AgPd2O4 (space group Fd-3m); r2SCAN; elastic shear modulus: 13.6 GPa; E: 39.6 GPa; transverse contraction ratio: 0.46; theoretical density: 7.20 g/cm³; bulk modulus: 150 GPa; AU: 3.0
Ru₆CaP₄ (space group P-6m2, No. 187); r2SCAN; elastic shear modulus: 108 GPa; E: 282 GPa; transverse contraction ratio: 0.30; theoretical density: 8.36 g/cm³; bulk modulus: 236 GPa; AU: 0.15
AlPt₆Ti (space group P4/mmm, No. 123); r2SCAN; elastic shear modulus: 103 GPa; E: 273 GPa; transverse contraction ratio: 0.32; theoretical density: 17.4 g/cm³; bulk modulus: 252 GPa; AU: 0.23
Sn4TeSeS2 (space group P2/m); r2SCAN+rVV10; elastic shear modulus: 31.1 GPa; E: 78.5 GPa; transverse contraction ratio: 0.26; theoretical density: 5.82 g/cm³; bulk modulus: 55.0 GPa; AU: 2.2